Simulation summary

Crystal & Space group & Case & observed & Functional & Remark & Result \\
\hline
Zn$_{3}$Ti$_{2}$Hf & P4/mmm & - & - & PET-OMat-S (machine-learned potential) & - & lowest optical phonon at the zone centre (negative if imaginary) 96.66 cm⁻¹ \\
Ge$_{2}$ZrF$_{8}$ & C2/m & - & - & LC-ωPBE & - & theoretical widest gap near the Fermi level 11.07 eV; theoretical gap between filled and empty levels 11.07 eV \\
GaNi$_{2}$AgF$_{8}$ & Cmmm & neutral Ga$_{Ni}$ center, 24-atom host supercell, chemical potentials taken from the elemental phases & - & hybrid DFT (HSE06) & doubtful: it includes the strain energy of another functional's geometry & formation energy 1.58 eV \\
Ga2Al4P3As3 & Pmm2 & - & - & DFT (PBEsol) & - & theoretical widest gap near the Fermi level 1.218 eV; theoretical gap between filled and empty levels 1.218 eV \\
AuPd$_{3}$Fe & C2/c & - & - & MACE-MPA-0 (machine-learned potential) & - & shear modulus (Hill average) 50.69 GPa; Young's modulus (Hill average) 137.5 GPa; Poisson's ratio (Hill average) 0.356; longitudinal speed of sound in a polycrystal 4.286 km/s; transverse speed of sound in a polycrystal 2.027 km/s; elastic Debye temperature 272.9 K \\
Al$_{4}$Nb$_{2}$La & I4/mmm & (100)-oriented surface, t$_{film}$ = 10.5 Å & - & PET-MAD-S 1.6 (machine-learned potential) & - & surface energy 1.70 J/m2 \\
AcOCl & P4/nmm & - & - & hybrid DFT (HSE06) & - & theoretical widest gap near the Fermi level 5.799 eV; theoretical gap between filled and empty levels 5.799 eV \\
Y$_{3}$Sb$_{2}$Te & P-3m1 & - & - & PET-OMat-S (machine-learned potential) & - & shear modulus (Hill average) 31.83 GPa; Young's modulus (Hill average) 81.15 GPa; elastic constant C11 101.5 GPa; elastic constant C12 32.77 GPa; elastic constant C13 46.66 GPa; elastic constant C33 84.76 GPa \\
Nb$_{5}$TiC$_{2}$As$_{2}$ & Amm2 & - & - & DFT (r2SCAN) & - & volume 14.6 Å³/atom \\
SnSi3C & Imm2 & (010) surface, 7.5 Å film & - & DFT (r2SCAN) & - & work function 4.72 eV \\
CaSrNF & R3m & (11-20)-oriented surface, t$_{film}$ = 9.0 Å & - & r2SCAN-L & - & ionization potential 2.55 eV \\
RhPtCu2 & P4/mmm & neutral Rh vacancy, 32-atom cell & - & hybrid DFT (HSE06) & - & density of states within about 0.4 eV of the Fermi level 0.824 states/eV per atom \\
alpha-quartz GeO$_{2}$ & P3$_{1}$21 & Pd$_{Ge}$ center, 1 out of 9 & - & AM05 & - & net spin moment of the cell 2 μB; largest spin moment on one atom 0.832 μB \\
PbNiF$_{6}$ & R-3 & Sn$_{Pb}$ center, 1 out of 4 & - & r2SCAN+rVV10 & - & net spin moment of the cell 8 μB; largest spin moment on one atom 1.750 μB \\
Ga$_{2}$CuZr$_{6}$ & P31m & Sn$_{Ga}$ center, 1 out of 12 & - & DFT (PBEsol) & - & substitution energy -0.18 eV \\
SnV$_{3}$ & P4/mmm & In$_{Sn}$ center, 1 out of 8 & - & DFT (r2SCAN) & - & substitution energy 0.53 eV \\
BaBePH & P3m1 & - & - & DFT (r2SCAN) & - & formation energy -0.81 eV/atom \\
BiMnCsCl$_{6}$ & P312 & (11-20)-oriented surface, t$_{film}$ = 10.2 Å & - & HISS & - & ionization potential 7.79 eV \\
SrAu₂ZnSn(100) slab & #119 & 4.4 Å thick layer & - & HISS & doubtful: it includes the strain energy of another functional's geometry & surface energy 0.85 J/m2 \\
TiMoAg3Al3 & Pmmm & - & - & hybrid DFT (HSE06) & - & density of states within about 0.4 eV of the Fermi level 0.512 states/eV per atom \\
Sc4Ga2CN & P-3m1 & neutral H interstitial, 32-atom cell & - & hybrid DFT (HSE06) & - & density of states within about 0.4 eV of the Fermi level 0.261 states/eV per atom \\
Sn$_{3}$Pd$_{2}$ & P6$_{3}$/mmc & - & - & WC & - & density of states within about 0.2 eV of the Fermi level 0.344 states/eV per atom \\
CuNi$_{2}$Co$_{4}$ & P3m1 & Ru$_{Co}$ center (site 6 of 8), 12.5% Ru-doped & - & DFT (PBEsol) & - & lattice constant a 2.495 Å; lattice constant c 28.05 Å; mean distance from the doped site to its 12 nearest neighbours 2.507 Å; change in volume per atom 2.841 % \\
SnZrSe$_{4}$ & Pmn2$_{1}$ & freestanding sheet, number of layers: 3 & - & r2SCAN+D3(BJ) & - & cleavage energy 0.33 J/m2 \\
MnP-type VS & - & (010)-oriented surface, t$_{film}$ = 6.3 Å & - & PBEsol+DMFT & - & largest lasting moment of a d shell in the paramagnet 0.636 μB; largest instantaneous moment of a d shell 1.986 μB; mass enhancement of the quasiparticles 1.653 \\
Co$_{4}$Rh$_{3}$Ru$_{5}$ & P3m1 & Ni$_{Co}$ center (next to 6 Co, 3 Rh and 3 Ru), 25% Ni-doped & - & DFT (PBEsol) & - & density of states within about 0.4 eV of the Fermi level 1.115 states/eV per atom; spin polarisation near the Fermi level -7.59 %; net spin moment of the cell 4.467 μB; largest spin moment on one atom 1.711 μB \\
Zr$_{2}$Hf$_{3}$CN$_{4}$ & C2/m & neutral N$_{i}$ center, 30-atom simulation cell & - & DFT (r2SCAN) & - & density of states within about 0.4 eV of the Fermi level 0.280 states/eV per atom \\
cubic BN & - & Sb$_{B}$ center, 1 out of 27 & undoped BN (cubic, F-43m): band gap 6.0 eV & DFT (PBEsol) & - & theoretical widest gap near the Fermi level 3.809 eV; theoretical gap between filled and empty levels 0.000 eV \\
Ga$_{4}$CuAg & P4/mmm & (101)-oriented surface, t$_{film}$ = 13.7 Å & - & DFT (r2SCAN) & - & mean distance to the nearest neighbour 2.481 Å; distance between the film's outermost nuclei 11.79 Å; shortest distance between two atoms 2.400 Å \\
TiHfSi & P31m & Sc$_{Ti}$ center, 1 out of 9 & - & DFT (r2SCAN) & - & density of states within about 0.4 eV of the Fermi level 0.637 states/eV per atom \\
W$_{2}$VMoSe$_{8}$ & P2 & - & - & DFT (LDA) & - & density of states within about 0.4 eV of the Fermi level 0.399 states/eV per atom \\
Al$_{4}$NiCo$_{3}$Mn$_{8}$ & P-43m & - & - & DFT (r2SCAN) & - & magnetic moment 1.94 μB/atom \\